First-principles data

1. diffusion of the interstitial O along the coincidence interface of C54 TiSi2(001) with two sheets of graphene, matched at 1:4 surface cells, rotated by 0.1°, graphene strained by -2.8% and -3.4%, with a the shortest axis and c the longest: rev-vdW-DF2 (remark: the same calculation in r2SCAN missed its lab check; an idealized interface) E_seg relative to the same defect in bulk TiSi2 (negative = bound) -2.56 eV
2. diffusion of the pair of substitutional P and a vacancy on Si sites along the (011) twin boundary in C54 TiSi2, axis convention a < b < c (shortest to longest): RPBE (remark: not checked against measurements) E_seg relative to the same defect in bulk TiSi2 (negative = bound) -0.42 eV